## Si-Si bond cleavage in SiF3-SiH2PH2 by HF2⁻ in aqueous solution (P-doped Si cluster model), 3 extra explicit H2O, [etchant] = 1 M, associative pathway
LC-ωPBE-D3(BJ)/SMD//B3LYP-D4 results
remark: this method missed its lab check; no saddle was found, so a constrained structure stands in for it
ΔG of TS1 for Si-F bond formation at 25 °C with respect to the separate reactants: 31.5 kJ mol⁻¹

## the aqueous cleavage of the Si-Si bond of SiHF2-SiH3 (a cluster model of silicon) by NH2O⁻, 3 further explicit waters, etchant at 1 mol/L, associative path
DLPNO-CCSD(T)/CBS//B3LYP-D4 plus ωB97M-V/SMD solvation results
remark: this method missed its lab check; no saddle was found, so a constrained structure stands in for it
ΔG of TS1 for Si-O bond formation at 25 °C with respect to the separate reactants: 25.9 kJ mol⁻¹